unmodified α-Al2O3(0001) surface, reaction Al(HCOO)* + HCOOH(g) → Al(HCOO)2* + H* (on O) at a top Al atom (originally bonded to 3 O), 1.37 nm² cell
functional: RPBE//r2SCAN+rVV10
remark: not checked against measurements
reaction energy ΔE for taking up the ligand: -2.33 eV

amorphous AlF3, reaction Al* + F* + C2H6(g) → Al(C2H5)* + HF(g) at a top Al atom (originally bonded to 5 F), 1.39 nm² cell
functional: rev-vdW-DF2//r2SCAN+rVV10
remark: not checked against measurements; one site of one small amorphous model
reaction energy ΔE for taking up the ligand: 1.86 eV

chlorinated m-HfO2(-111) with 9.2 Cl/nm², reaction Hf(hfac)* + Cl* + Hhfac(g) → Hf(hfac)2* + HCl(g) at a top Hf atom (originally bonded to 4 O and 3 Cl), 1.31 nm² cell
functional: RPBE//r2SCAN+rVV10
remark: not checked against measurements; includes the strain of a crowded layer; may include a rearrangement of the surface
reaction energy ΔE for taking up the ligand: 0.99 eV

HfF4(100), reaction HfI3* + F* + HI(g) → HfI4* + HF(g) at a top Hf atom (originally bonded to 6 F), 1.52 nm² cell
functional: ωB97M-V//r2SCAN+rVV10
remark: not checked against measurements
reaction energy ΔE for taking up the ligand: 1.30 eV